Simulation summary

RuSi$_{2}$O$_{6}$ (P2$_{1}$) by r2SCAN → density ρ 3.75 g/cc, crystal binding energy relative to isolated atoms 5.95 eV per atom